{"formula": "Ta8Nb3", "sg": "C2/m", "case": "(100) surface, 7.7 Å film", "xc": "r2SCAN", "density of states within about 0.2 eV of the Fermi energy [states/eV per atom]": 1.142}
{"formula": "TiW3", "sg": "R-3m", "case": "(0001) surface, 4.6 Å film", "xc": "r²SCAN+rVV10+SOC", "work function φ [eV]": 3.78}
{"formula": "ZrSnS2Te2", "sg": "Pm, No. 6", "case": "two-dimensional structure, number of layers: 1", "xc": "r2SCAN", "computed bandgap [eV]": 0.00}
{"formula": "Ir2PdSi2", "sg": "P4/mbm, No. 127", "case": "(1 0 0) facet, slab thickness = 10.5 Å", "xc": "r²SCAN+SOC", "specific surface energy [J/m²]": 2.19}
{"formula": "PdNi", "sg": "C2/m, No. 12", "xc": "PBEsol", "remark": "without LO-TO splitting", "top zone-centre optical mode [cm⁻¹]": 265}
{"formula": "sodium hexachloropalladate(IV) (Na2PdCl6)", "sg": "R-3, No. 148", "case": "two-dimensional structure, 3L", "xc": "HSE06+D3", "computed lowest direct bandgap [eV]": 3.036}
{"formula": "InB4Sb5", "sg": "Cm, No. 8", "case": "Ge on the B site (site 2 of 2), 1 in every 12 substituted", "xc": "HSE06", "density of states within about 0.4 eV of the Fermi energy [states/eV per atom]": 0.121}
{"formula": "Ti6NbBi", "sg": "Amm2", "case": "Sb substituting for Bi, 1 in 4", "xc": "HSE06", "remark": "doubtful: it includes the strain energy of another functional's geometry", "ΔE_sub [eV]": -0.97}